tetragonal NiCu3Be4 in I4/mmm, No. 139, (114) surface, spin-paired calculation by r²SCAN => work function φ 5.1 eV
ZrTi2GeN in Cmcm by GGA-PBEsol => calculated energy band gap 0.0 eV
orthorhombic Zr2O in Pnnm, No. 58 by r²SCAN => K0 165 GPa
tetragonal Cu2Si2O5 in I4/mmm, No. 139, (110) surface by r²SCAN+U (remark: may be polar) => E_surf 1.2 J m-2